DFT results

crystal & symmetry & method & result \\
\hline
cubic Pt$_{7}$Cu & Fm$\bar{3}$m, no. 225 & r²SCAN & shear modulus 76 GPa; Young's modulus 209 GPa \\
TlCuHfS3 & Cmcm & HSE & theoretical band gap 1.8 eV \\